DFT results

Crystal & System & Functional & Computed smallest direct gap [eV] \\
\hline
orthorhombic barium hydride(100) surface & d$_{slab}$ = 13.3 Å & WC & 2.970 \\